First-principles data

At the HSE06 on r2SCAN geometries level, an H atom (neighbours Ga at 1.75 Å (which has 4 O), In at 1.95 Å (4 O); nearest O at 2.61 and 2.79 Å) at an O vacancy holding one H (charge +1; as H on metal; the missing O was bonded to 1 In, 1 Ga and 1 Zn; nearest metals Ga at 1.9 Å, In at 2.2 Å, Zn at 2.2 Å, Ga at 3.4 Å and Ga at 3.6 Å) in amorphous multicomponent oxide with In, Ga and Zn cations in a mole ratio of 1:4:1 (remark: such values missed their lab check, which had only other elements; a learned potential made the glass) shows a ²H quadrupole coupling constant C_Q of 0.063 MHz and an asymmetry ηQ of the quadrupole coupling tensor of 0.21. At the LAK on r2SCAN geometries level, an H atom (neighbours Ga at 1.66 Å (which has 3 O), Ga at 1.92 Å (4 O), Zn at 2.21 Å (4 O); nearest O at 2.39 and 2.45 Å) at an O vacancy holding one H (charge +1; as H on metal; the missing O was bonded to 2 Ga and 1 Zn; nearest metals Ga at 1.8 Å, Ga at 1.9 Å, Zn at 2.6 Å, Zn at 2.9 Å and Ga at 3.3 Å) in a-GaZnO (Ga:Zn = 1:1) (remark: such values missed their lab check, which had only other elements; a learned potential made the glass) shows a ²H quadrupole coupling constant C_Q of 0.080 MHz and an asymmetry ηQ of the quadrupole coupling tensor of 0.14. At the DFT-r2SCAN level, an H atom (neighbours Zn at 1.53 Å (which has 3 O), In at 2.39 Å (6 O); nearest O at 2.49 and 2.52 Å) at an O vacancy with one H 4.2 Å away (charge -1; as H on metal; the missing O was bonded to 2 In and 1 Zn; the metals nearest to the vacant site are In at 1.6 Å, In at 1.8 Å, Zn at 2.2 Å, Zn at 2.6 Å and In at 3.4 Å) in reduced-density amorphous InGaZnO4 (ρ = 5.24 g cm⁻³) (remark: such values missed their lab check, which had only other elements; a learned potential made the glass; metals trap two of the electrons, and in HSE06 such forms are almost never as stable as charge +1) shows a ²H quadrupole coupling constant C_Q of 0.076 MHz and an asymmetry ηQ of the quadrupole coupling tensor of 0.12. According to DFT-r2SCAN, an H atom (neighbours Ga at 1.55 Å (which has 3 O), Zn at 1.93 Å (4 O), Zn at 2.15 Å (4 O); nearest O at 2.33 and 2.37 Å) at an O vacancy with one H 3.9 Å away (charge -1; as H on metal; the missing O was bonded to 2 Ga and 2 Zn; the metals nearest to the vacant site are Ga at 1.4 Å, Ga at 1.7 Å, Ga at 2.1 Å, Ga at 3.0 Å and Ga at 3.6 Å) in amorphous Ga-Zn oxide (Ga:Zn = 5:1) (remark: such values missed their lab check, which had only other elements; a learned potential made the glass; metals trap two of the electrons) has a ²H quadrupole coupling constant C_Q of 0.085 MHz and an asymmetry ηQ of the quadrupole coupling tensor of 0.24. According to LAK on r2SCAN geometries, an H atom (of a hydroxyl; nearest O at 0.973 and 2.22 Å; its O has Ga at 1.98 Å (which has 3 O), Ga at 2.14 Å (5 O), In at 2.26 Å (5 O)) at interstitial H (charge -1; as a hydroxyl; nearest metals Ga at 2.4 Å, Ga at 2.7 Å, Ga at 2.7 Å, Zn at 2.7 Å and Zn at 2.7 Å) in amorphous multicomponent oxide with In, Ga and Zn cations in a mole ratio of 1:3:2 (remark: such values missed their lab check, which had only other elements; a learned potential made the glass; metals trap two of the electrons, and in HSE06 such forms are almost never as stable as charge +1; includes a lasting rearrangement of the glass) has a ²H quadrupole coupling constant C_Q of 0.274 MHz and an asymmetry ηQ of the quadrupole coupling tensor of 0.03. At the HSE06 on r2SCAN geometries level, an H atom (neighbours Zn at 1.66 Å (which has 3 O), In at 1.88 Å (5 O); nearest O at 2.83 and 2.86 Å) at an O vacancy holding two H (charge 0; as two H on metals; the missing O was bonded to 1 In and 2 Zn; nearest metals Zn at 2.0 Å, In at 2.0 Å, Zn at 2.3 Å, In at 3.2 Å and Ga at 3.5 Å) in amorphous multicomponent oxide with In, Ga and Zn cations in a mole ratio of 3:1:2 (remark: such values missed their lab check, which had only other elements; a learned potential made the glass) shows a ²H quadrupole coupling constant C_Q of 0.064 MHz and an asymmetry ηQ of the quadrupole coupling tensor of 0.38. At the HSE06 on r2SCAN geometries level, an H atom (neighbours In at 1.81 Å (which has 4 O), In at 2.15 Å (5 O); nearest O at 2.58 and 2.64 Å) at an O vacancy holding one H (charge +1; as H on metal; the missing O was bonded to 3 In; nearest metals In at 2.0 Å, In at 2.3 Å, In at 2.4 Å, In at 3.1 Å and In at 3.2 Å) in a-InZnO (In:Zn = 2:1) (remark: such values missed their lab check, which had only other elements; a learned potential made the glass; the structure isn't a minimum in HSE06) shows a ²H quadrupole coupling constant C_Q of 0.042 MHz and an asymmetry ηQ of the quadrupole coupling tensor of 0.63. According to DFT-r2SCAN, an H atom (neighbours Zn at 1.68 Å (which has 3 O), In at 2.21 Å (5 O); nearest O at 2.59 and 2.86 Å) at an O vacancy holding one H (charge +1; as H on metal; the missing O was bonded to 2 In and 2 Zn; nearest metals Zn at 1.9 Å, In at 2.2 Å, In at 2.4 Å, Zn at 2.7 Å and Zn at 3.6 Å) in a-InZnO (In:Zn = 1:5) (remark: such values missed their lab check, which had only other elements; a learned potential made the glass) has a ²H quadrupole coupling constant C_Q of 0.049 MHz and an asymmetry ηQ of the quadrupole coupling tensor of 0.31. At the DFT-r2SCAN level, an H atom (of a hydroxyl; nearest O at 1.008 and 1.62 Å; its O has In at 2.11 Å (which has 6 O), Zn at 2.13 Å (5 O)) at interstitial H (charge +1; as a hydroxyl; nearest metals In at 2.5 Å, In at 2.6 Å, Zn at 2.6 Å, In at 2.7 Å and Zn at 2.7 Å) in amorphous multicomponent oxide with In, Ga and Zn cations in a mole ratio of 5:1:3 (remark: such values missed their lab check, which had only other elements; a learned potential made the glass) shows a ²H quadrupole coupling constant C_Q of 0.174 MHz and an asymmetry ηQ of the quadrupole coupling tensor of 0.01. According to DFT-r2SCAN, an H atom (neighbours Ga at 1.64 Å (which has 3 O), Zn at 1.72 Å (3 O); nearest O at 2.56 and 2.75 Å) at an O vacancy holding one H (charge +1; as H on metal; the missing O was bonded to 1 Ga and 3 Zn; nearest metals Ga at 1.7 Å, Zn at 2.0 Å, Zn at 2.3 Å, Zn at 2.4 Å and Zn at 3.4 Å) in a-GaZnO (Ga:Zn = 1:5) (remark: such values missed their lab check, which had only other elements; a learned potential made the glass) has a ²H quadrupole coupling constant C_Q of 0.066 MHz and an asymmetry ηQ of the quadrupole coupling tensor of 0.46. According to LAK on r2SCAN geometries, an H atom (of a hydroxyl; nearest O at 0.992 and 1.71 Å; its O has Ga at 1.94 Å (which has 5 O), In at 2.31 Å (4 O), In at 2.52 Å (6 O)) at interstitial H (charge -1; as a hydroxyl; nearest metals Ga at 2.5 Å, In at 2.7 Å, In at 2.9 Å, In at 2.9 Å and In at 2.9 Å) in amorphous multicomponent oxide with In, Ga and Zn cations in a mole ratio of 10:1:1 (remark: such values missed their lab check, which had only other elements; a learned potential made the glass; metals trap two of the electrons, and in HSE06 such forms are almost never as stable as charge +1) has a ²H quadrupole coupling constant C_Q of 0.209 MHz and an asymmetry ηQ of the quadrupole coupling tensor of 0.06. At the LAK on r2SCAN geometries level, an H atom (neighbours In at 1.89 Å (which has 5 O), In at 1.97 Å (4 O), In at 2.28 Å (5 O); nearest O at 2.36 and 2.37 Å) at interstitial H (charge -1; as H on metal; nearest metals In at 1.9 Å, In at 2.0 Å, In at 2.3 Å, Ga at 3.2 Å and In at 3.3 Å) in amorphous In-Ga oxide (In:Ga = 2:1) (remark: such values missed their lab check, which had only other elements; a learned potential made the glass; usually not the lowest form at this charge) shows a ²H quadrupole coupling constant C_Q of -0.043 MHz and an asymmetry ηQ of the quadrupole coupling tensor of 0.64. According to LAK on r2SCAN geometries, an H atom (neighbours In at 1.93 Å (which has 5 O), In at 1.99 Å (5 O); nearest O at 2.63 and 2.69 Å) at an O vacancy holding two H (charge +2; as one H on metal and a hydroxyl; the missing O was bonded to 3 In and 1 Zn; nearest metals In at 2.1 Å, In at 2.2 Å, Zn at 2.7 Å, In at 2.7 Å and Zn at 2.9 Å) in amorphous multicomponent oxide with In, Ga and Zn cations in a mole ratio of 3:1:1 (remark: such values missed their lab check, which had only other elements; a learned potential made the glass; the sign means little, as η is near 1) has a ²H quadrupole coupling constant C_Q of 0.031 MHz and an asymmetry ηQ of the quadrupole coupling tensor of 0.94. According to HSE06 on r2SCAN geometries, an H atom (of a hydroxyl; nearest O at 0.985 and 1.91 Å; its O has In at 2.17 Å (which has 5 O), Zn at 2.18 Å (5 O), In at 2.36 Å (5 O)) at interstitial H (charge -1; as a hydroxyl; nearest metals Zn at 2.5 Å, Zn at 2.5 Å, In at 2.6 Å, In at 2.9 Å and In at 3.1 Å) in a-InZnO (In:Zn = 1:1) (remark: such values missed their lab check, which had only other elements; a learned potential made the glass; it may ionize in a larger cell; metals trap two of the electrons, and in HSE06 such forms are almost never as stable as charge +1; includes a lasting rearrangement of the glass) has a ²H quadrupole coupling constant C_Q of 0.239 MHz and an asymmetry ηQ of the quadrupole coupling tensor of 0.03. At the HSE06 on r2SCAN geometries level, an H atom (neighbours Ga at 1.60 Å (which has 4 O), In at 2.20 Å (4 O); nearest O at 2.34 and 2.46 Å) at an O vacancy holding one H (charge -1; as H on metal; the missing O was bonded to 3 In and 1 Ga; nearest metals Ga at 2.0 Å, In at 2.3 Å, In at 2.3 Å, In at 2.4 Å and Ga at 2.8 Å) in amorphous multicomponent oxide with In, Ga and Zn cations in a mole ratio of 2:3:1 (remark: such values missed their lab check, which had only other elements; a learned potential made the glass; it may ionize in a larger cell; metals trap two of the electrons, and in HSE06 such forms are almost never as stable as charge +1; includes a lasting rearrangement of the glass) shows a ²H quadrupole coupling constant C_Q of 0.060 MHz and an asymmetry ηQ of the quadrupole coupling tensor of 0.32. At the HSE06 on r2SCAN geometries level, an H atom (neighbours Ga at 1.60 Å (which has 3 O), Ga at 1.94 Å (4 O); nearest O at 2.40 and 2.60 Å) at an O vacancy with two H 3.4 and 5.8 Å away (charge +2; as one H on metal and a hydroxyl; the missing O was bonded to 2 Ga and 1 Zn; the metals nearest to the vacant site are Ga at 1.7 Å, Ga at 2.0 Å, Zn at 2.2 Å, Ga at 3.3 Å and Zn at 3.4 Å) in a-GaZnO (Ga:Zn = 2:1) (remark: such values missed their lab check, which had only other elements; a learned potential made the glass; includes a lasting rearrangement of the glass) shows a ²H quadrupole coupling constant C_Q of 0.065 MHz and an asymmetry ηQ of the quadrupole coupling tensor of 0.36. According to LAK on r2SCAN geometries, an H atom (neighbours Ga at 1.69 Å (which has 3 O), Ga at 1.70 Å (3 O); nearest O at 2.70 and 2.78 Å) at an O vacancy holding two H (charge +2; as one H on metal and a hydroxyl; the missing O was bonded to 2 Ga and 1 Zn; nearest metals Ga at 1.8 Å, Ga at 1.9 Å, Zn at 2.6 Å, Zn at 3.2 Å and Ga at 3.4 Å) in amorphous multicomponent oxide with In, Ga and Zn cations in a mole ratio of 1:3:6 (remark: such values missed their lab check, which had only other elements; a learned potential made the glass) has a ²H quadrupole coupling constant C_Q of 0.078 MHz and an asymmetry ηQ of the quadrupole coupling tensor of 0.34. At the LAK on r2SCAN geometries level, an H atom (of a hydroxyl; nearest O at 0.969 and 2.34 Å; its O has In at 2.35 Å (which has 7 O), In at 2.43 Å (5 O), In at 2.46 Å (5 O)) at interstitial H (charge -1; as a hydroxyl; nearest metals In at 2.6 Å, In at 2.7 Å, In at 2.8 Å, In at 2.8 Å and In at 2.9 Å) in amorphous In2O3 (remark: such values missed their lab check, which had only other elements; a learned potential made the glass; metals trap two of the electrons, and in HSE06 such forms are almost never as stable as charge +1; includes a lasting rearrangement of the glass) shows a ²H quadrupole coupling constant C_Q of 0.298 MHz and an asymmetry ηQ of the quadrupole coupling tensor of 0.03. According to LAK on r2SCAN geometries, an H atom (neighbours Ga at 1.63 Å (which has 4 O), Ga at 1.78 Å (4 O); nearest O at 2.32 and 2.35 Å) at interstitial H (charge -1; as H on metal; nearest metals Ga at 1.6 Å, Ga at 1.8 Å, Ga at 2.9 Å, Ga at 3.1 Å and In at 3.2 Å) in amorphous In-Ga oxide (In:Ga = 1:2) (remark: such values missed their lab check, which had only other elements; a learned potential made the glass; usually not the lowest form at this charge; includes a lasting rearrangement of the glass) has a ²H quadrupole coupling constant C_Q of 0.094 MHz and an asymmetry ηQ of the quadrupole coupling tensor of 0.07. According to LAK on r2SCAN geometries, an H atom (neighbours Ga at 1.55 Å (which has 3 O), Ga at 1.92 Å (4 O); nearest O at 2.23 and 2.52 Å) at interstitial H (charge -1; as H on metal; nearest metals Ga at 1.6 Å, Ga at 1.9 Å, Zn at 3.1 Å, In at 3.1 Å and Ga at 3.4 Å) in amorphous multicomponent oxide with In, Ga and Zn cations in a mole ratio of 2:1:2 (remark: such values missed their lab check, which had only other elements; a learned potential made the glass; usually not the lowest form at this charge; includes a lasting rearrangement of the glass) has a ²H quadrupole coupling constant C_Q of 0.086 MHz and an asymmetry ηQ of the quadrupole coupling tensor of 0.24. According to DFT-r2SCAN, an H atom (of a hydroxyl; nearest O at 0.982 and 1.77 Å; its O has Ga at 2.01 Å (which has 5 O), In at 2.13 Å (5 O), In at 2.44 Å (6 O)) at interstitial H (charge -1; as a hydroxyl; nearest metals Ga at 2.3 Å, Ga at 2.5 Å, In at 2.6 Å, Ga at 2.6 Å and In at 2.9 Å) in a-InGaO (In:Ga = 1:1) (remark: such values missed their lab check, which had only other elements; a learned potential made the glass; metals trap two of the electrons, and in HSE06 such forms are almost never as stable as charge +1; includes a lasting rearrangement of the glass) has a ²H quadrupole coupling constant C_Q of 0.229 MHz and an asymmetry ηQ of the quadrupole coupling tensor of 0.06. At the LAK on r2SCAN geometries level, an H atom (neighbours In at 1.82 Å (which has 4 O), Zn at 1.93 Å (3 O), Zn at 2.22 Å (4 O); nearest O at 2.58 and 2.73 Å) at an O vacancy holding two H (charge 0; as two H on metals; the missing O was bonded to 1 In and 3 Zn; nearest metals In at 2.0 Å, Zn at 2.1 Å, Zn at 2.1 Å, Zn at 2.3 Å and In at 3.3 Å) in a-InZnO (In:Zn = 1:3) (remark: such values missed their lab check, which had only other elements; a learned potential made the glass) shows a ²H quadrupole coupling constant C_Q of 0.047 MHz and an asymmetry ηQ of the quadrupole coupling tensor of 0.51. At the HSE06 on r2SCAN geometries level, an H atom (neighbours Zn at 1.67 Å (which has 4 O), Zn at 1.78 Å (4 O), Zn at 2.18 Å (4 O); nearest O at 2.40 and 2.44 Å) at an O vacancy with one H 2.6 Å away (charge -1; as H on metal; the missing O was bonded to 3 In and 1 Zn; the metals nearest to the vacant site are In at 1.8 Å, Zn at 2.3 Å, In at 2.3 Å, In at 2.6 Å and Zn at 2.8 Å) in amorphous multicomponent oxide with In, Ga and Zn cations in a mole ratio of 2:1:3 (remark: such values missed their lab check, which had only other elements; a learned potential made the glass; it may ionize in a larger cell; metals trap two of the electrons, and in HSE06 such forms are almost never as stable as charge +1) shows a ²H quadrupole coupling constant C_Q of 0.048 MHz and an asymmetry ηQ of the quadrupole coupling tensor of 0.78. At the DFT-r2SCAN level, an H atom (neighbours In at 1.78 Å (which has 4 O), Zn at 1.94 Å (4 O), Ga at 2.11 Å (5 O); nearest O at 2.36 and 2.41 Å) at an O vacancy with one H 3.9 Å away (charge -1; as H on metal; the missing O was bonded to 1 In and 2 Ga; the metals nearest to the vacant site are In at 1.4 Å, Ga at 1.7 Å, Zn at 2.2 Å, Ga at 2.8 Å and Zn at 3.6 Å) in amorphous multicomponent oxide with In, Ga and Zn cations in a mole ratio of 1:2:1 (remark: such values missed their lab check, which had only other elements; a learned potential made the glass; metals trap two of the electrons, and in HSE06 such forms are almost never as stable as charge +1; the sign means little, as η is near 1) shows a ²H quadrupole coupling constant C_Q of 0.044 MHz and an asymmetry ηQ of the quadrupole coupling tensor of 0.92.